tetragonal NiCuIn4 (space group P4/mmm, #123), at a pressure of 1.5 GPa
functional: r2SCAN
theoretical energy band gap: 0.00 eV

trigonal MgZnS2 (space group P3m1, #156), +1% axial strain in the [1-100] direction
functional: MS1
theoretical energy band gap: 2.97 eV

monoclinic AlB2N3 (space group Cm, #8), -3% axial strain in the [100] direction
functional: PBE0
theoretical energy band gap: 4.69 eV

rhombohedral MgBi2Te4 (space group R-3m, #166), +1.2% shear deformation between [0001] and [1-100]
functional: optB86b-vdW
theoretical energy band gap: 0.54 eV

rhombohedral Zn7S5SeTe (space group R3m, #160)
functional: HSE06
theoretical energy band gap: 0.00 eV

trigonal In4PSb3 (space group P3m1, #156), fixed In4AsSb3 cell
functional: HSE06
theoretical energy band gap: 0.00 eV

tetragonal CsLi2TeI (space group I4mm, #107)
functional: r2SCAN
theoretical energy band gap: 3.30 eV

LiAlS2 (space group R-3m), on the lattice of LiRhS2
functional: r2SCAN
theoretical energy band gap: 2.79 eV

HfZrMoRh (space group P4mm), at 6 GPa
functional: mBEEF
theoretical energy band gap: 0.00 eV

tetragonal RuIn3 (space group P4_2/mnm, #136), +0.8% axial strain in the [110] direction
functional: HISS
theoretical energy band gap: 0.57 eV

orthorhombic Co2InB2 (space group Cmmm, #65)
functional: vdW-DF
theoretical energy band gap: 0.00 eV

Ni3SnN (space group Pm-3m), -3% biaxial strain in the (111) plane
functional: r2SCAN
theoretical energy band gap: 0.00 eV